DFT results

r2SCAN, with independent particles predicts that Nd6IrO12 (R-3) (gap: own, wavelength: 365, period: 100, width: 30, height: 150) has a real part of the film's complex refractive index at 365 nm of 1.93 and an extinction coefficient κ of the film at a wavelength of 365 nm of 0.11.

r2SCAN, with independent particles predicts that Co3PdO6 (P2/m) (gap: own, wavelength: 365, period: 100, width: 30, height: 150) has a real part of the film's complex refractive index at 365 nm of 2.44 and an extinction coefficient κ of the film at a wavelength of 365 nm of 1.65.

r2SCAN, with independent particles predicts that FeLiP (No. 129) (gap: HSE06, wavelength: 365, period: 100, width: 30, height: 150) has a real part of the film's complex refractive index at 365 nm of 2.17 and an extinction coefficient κ of the film at a wavelength of 365 nm of 1.66.

PBEsol, with independent particles gives InSr₃ (No. 176) (gap: HSE06, wavelength: 365, period: 100, width: 30, height: 150) a real part of the film's complex refractive index at 365 nm of 1.22 and an extinction coefficient κ of the film at a wavelength of 365 nm of 1.99.

r2SCAN, with independent particles predicts that orthorhombic bismuth orthotantalate (gap: own, wavelength: 365, pitch: 164, height: 292) has a real part of the film's complex refractive index at 365 nm of 2.70 and an extinction coefficient κ of the film at a wavelength of 365 nm of 0.00.

r2SCAN, with independent particles gives Os₅Sc₂B₄ (No. 55) (gap: HSE06, wavelength: 365, period: 100, width: 30, height: 200) a real part of the film's complex refractive index at 365 nm of 4.19 and an extinction coefficient κ of the film at a wavelength of 365 nm of 3.00.

r2SCAN+rVV10, with independent particles gives VTa₂Se₆ (No. 162) (gap: HSE06, wavelength: 365, period: 100, width: 30, height: 150) a real part of the film's complex refractive index at 365 nm of 2.72 and an extinction coefficient κ of the film at a wavelength of 365 nm of 1.09.

PBEsol, with independent particles gives Pt₂Nb (No. 71) (gap: HSE06, wavelength: 365, period: 100, width: 30, height: 150) a real part of the film's complex refractive index at 365 nm of 3.45 and an extinction coefficient κ of the film at a wavelength of 365 nm of 3.78.

r2SCAN+rVV10, with independent particles gives NbAg₃Te₄ (No. 215) (gap: own, wavelength: 365, period: 100, width: 30, height: 150) a real part of the film's complex refractive index at 365 nm of 2.93 and an extinction coefficient κ of the film at a wavelength of 365 nm of 1.38.

r2SCAN, with independent particles predicts that YV3Co3Sn6 (P6mm) (gap: HSE06, wavelength: 365, period: 100, width: 30, height: 150) has a real part of the film's complex refractive index at 365 nm of 3.31 and an extinction coefficient κ of the film at a wavelength of 365 nm of 2.57.

r2SCAN, with independent particles gives VTiO₃ (No. 161) (gap: own, wavelength: 365, period: 100, width: 30, height: 150) a real part of the film's complex refractive index at 365 nm of 2.18 and an extinction coefficient κ of the film at a wavelength of 365 nm of 0.43.